## Ag₃Cu [P6₃/mmc, hexagonal]
SG4 results
energy of formation: 0.1 eV per atom

## Sc₃Zn₄Si₂ [P6̄2m, hexagonal]
HSE06 hybrid DFT results
remark: doubtful: it includes the strain energy of another functional's geometry
energy of formation: -0.6 eV per atom

## Pb7S6Te [R-3m]
vdW-DF3-opt2 results
energy of formation: -0.6 eV per atom

## GeSi₅ [R32, rhombohedral]
DFT (PBEsol) results
energy of formation: 0.0 eV per atom

## Mn₅Fe₂Ni₃ [P4/mmm, tetragonal]
DFT (PBEsol) results
energy of formation: 0.1 eV per atom

## Ca₄Co₄BC₃ [I4mm, tetragonal]
DFT-LDA results
remark: doubtful: it includes the strain energy of another functional's geometry
energy of formation: -0.3 eV per atom

## Zr₆MnSn₂ [P6̄2m, hexagonal]
optPBE-vdW results
energy of formation: -0.4 eV per atom

## Hf9Ti3Ga4N2 [I4mm]
DFT (PBEsol) results
energy of formation: -0.7 eV per atom

## NbO₂ [P1̄, triclinic]
HSE06 hybrid DFT results
remark: doubtful: it includes the strain energy of another functional's geometry
energy of formation: -2.6 eV per atom
experiment: NbO2 (deformed rutile, I41/a): formation enthalpy = -188.9 kcal/mol (298.15 K, third-law analysis of data at 1177-1361 K, equilibrium with Cr)

## Cs₂UI₆ [P3̄m1, trigonal]
DFT (PBEsol) results
energy of formation: -1.3 eV per atom

## ordered Hf₀.₂₅Zr₀.₇₅Re₂ [P3m1, trigonal]
PET-MAD-S 1.6 (machine-learned potential) results
energy of formation: -0.4 eV per atom

## HfTi2Zn3 [P4/mmm]
DFT-LDA results
remark: doubtful: it includes the strain energy of another functional's geometry
energy of formation: -0.2 eV per atom

## B₂NP [Pmn2₁, orthorhombic]
r2SCAN meta-GGA results
energy of formation: -0.4 eV per atom

## TaNbMo₂S₇Se [Cm, monoclinic]
rev-vdW-DF2 results
energy of formation: -1.1 eV per atom

## Fe₂Co₂Ni₅Au₃ [Cm, monoclinic]
r2SCAN meta-GGA results
energy of formation: 0.1 eV per atom

## TaNbC2 [P4/nmm]
DFT (PBEsol) results
energy of formation: -0.7 eV per atom